Crystal, Symmetry, System, Method, Average volume per atom [Å³ per atom]
cubic LiMoSTe, F-43m, -, r²SCAN, 18.6
Ba(OH)Cl·H2O, P21/m, -, r²SCAN, 14.4
tetragonal Br4K2Mo, P4/mmm, -, r2SCAN+U, 35.4
monoclinic B2Ba3Sb2Se8, C2/m, -, r2SCAN+rVV10, 29.0
orthorhombic In2MgO6Ti, Pmmn, -, r2SCAN+U, 11.9
orthorhombic LiNa2O4P, Pna21, -, r²SCAN, 11.9
monoclinic I5Sr2Tl, Cc, -, GGA-PBE, 50.2
triclinic Li3MnNbO5, P-1, -, r2SCAN+U, 9.8
hexagonal NaSe (sodium diselenide), P63/mmc, -, r2SCAN+rVV10, 24.7
rhombohedral Ca2Li2MgO4, R-3m, -, r²SCAN, 10.8
monoclinic Mn7O10Y2, C2/m, -, r2SCAN+U, 12.5
orthorhombic ZrOF2 (zirconyl fluoride), Imma, -, GGA-PBE, 13.5
cubic LiAlS2 (lithium aluminum disulfide), F-43m, -, r²SCAN, 19.6
monoclinic FeScSi2V, C2/m, spin polarisation off, r²SCAN, 14.2
orthorhombic Tl2CO3 (thallous carbonate), Cmc21, -, r²SCAN, 18.1
tetragonal Ba2GdKO4, I-42m, -, r²SCAN, 18.7